Computed values

At the DD-r2SCAN level, Nᵢ in monoclinic HfO₂ (P2₁/c) (net magnetization 0 μB (q = +1), 1 μB (q = 0), metastable geometry for q = 0) (remark: depends on the cell's size; such values missed their lab check) shows an E_abs for electron photoemission to the conduction band from q = 0 (vertical) of 1.58 eV.